First-principles data

Crystal, Space group, Functional, Result, observed
ReRh₂Pt, "P4/mmm, No. 123", r²SCAN, volumetric mass density 17.02 g/cm^3; energy above the lowest-energy combination of other phases 14 meV per atom; cohesive energy of the solid 6.13 eV atom⁻¹; electronic DOS g(E_F) 0.84 per eV per atom, -
BaMg11, I41/amd, r²SCAN, volumetric mass density 2.15 g/cm^3; energy above the lowest-energy combination of other phases -1 meV per atom; cohesive energy of the solid 1.79 eV atom⁻¹; electronic DOS g(E_F) 0.31 per eV per atom, -
Pt₂Cu₂Be, "I4/mmm, No. 139", r²SCAN, volumetric mass density 14.35 g/cm^3; energy above the lowest-energy combination of other phases 16 meV per atom; cohesive energy of the solid 5.00 eV atom⁻¹; electronic DOS g(E_F) 0.27 per eV per atom, -
Hf₃Zn₃O, "Fd3̄m, No. 227", r²SCAN, volumetric mass density 11.63 g/cm^3; energy above the lowest-energy combination of other phases 68 meV per atom; cohesive energy of the solid 4.73 eV atom⁻¹; electronic DOS g(E_F) 0.61 per eV per atom, -
TiTa₂N, "P4/nmm, No. 129", r²SCAN, volumetric mass density 12.45 g/cm^3; energy above the lowest-energy combination of other phases 106 meV per atom; cohesive energy of the solid 7.22 eV atom⁻¹; electronic DOS g(E_F) 0.52 per eV per atom, -
NaYMgWO₆, "Pc, No. 7", r²SCAN, volumetric mass density 6.08 g/cm^3; energy above the lowest-energy combination of other phases 35 meV per atom; cohesive energy of the solid 6.08 eV atom⁻¹, -
Sc16Ge15VO56, R-3m, r²SCAN, volumetric mass density 5.15 g/cm^3; energy above the lowest-energy combination of other phases 5 meV per atom; cohesive energy of the solid 6.05 eV atom⁻¹, -
Hf₆GaSb₂, "P6̄2m, No. 189", GGA-PBEsol, volumetric mass density 12.40 g/cm^3; energy above the lowest-energy combination of other phases -12 meV per atom; electronic DOS g(E_F) 0.29 per eV per atom, -
gamma-brass Ni₂Zn₁₁, -, GGA-PBEsol, volumetric mass density 8.21 g/cm^3; energy above the lowest-energy combination of other phases -14 meV per atom; electronic DOS g(E_F) 0.14 per eV per atom, -
CrSn₈Ge₇F₄₈, "Fmmm, No. 69", r2SCAN0, volumetric mass density 3.53 g/cm^3; energy above the lowest-energy combination of other phases 85 meV per atom, -
K2TeSe2, Cmc21, r2SCAN+rVV10, volumetric mass density 3.86 g/cm^3; energy above the lowest-energy combination of other phases -47 meV per atom; cohesive energy of the solid 2.93 eV atom⁻¹, -
RbAu₃Ge₂, "Pmmn, No. 59", r²SCAN, volumetric mass density 9.13 g/cm^3; energy above the lowest-energy combination of other phases -6 meV per atom; cohesive energy of the solid 3.34 eV atom⁻¹; electronic DOS g(E_F) 0.14 per eV per atom, -
La₃HfBi₅, "P6₃/mcm, No. 193", r²SCAN, volumetric mass density 9.85 g/cm^3; energy above the lowest-energy combination of other phases -32 meV per atom; cohesive energy of the solid 4.25 eV atom⁻¹; electronic DOS g(E_F) 0.33 per eV per atom, -
In2S3, R-3c, r2SCAN+rVV10, volumetric mass density 4.91 g/cm^3; energy above the lowest-energy combination of other phases 9 meV per atom; cohesive energy of the solid 3.65 eV atom⁻¹, "In2S3 (I41/amd): cohesive energy = 3.45 eV per atom (heats of formation); In2S3 (β, I41/amd): density = 4.613 g/cm³ (single crystal)"
Hf3C2N, P-3m1, GGA-PBEsol, volumetric mass density 13.24 g/cm^3; energy above the lowest-energy combination of other phases 9 meV per atom; electronic DOS g(E_F) 0.16 per eV per atom, -
Sr₂Au₅Sn₃, "Ibam, No. 72", r²SCAN, volumetric mass density 10.28 g/cm^3; energy above the lowest-energy combination of other phases 8 meV per atom; cohesive energy of the solid 3.62 eV atom⁻¹; electronic DOS g(E_F) 0.37 per eV per atom, -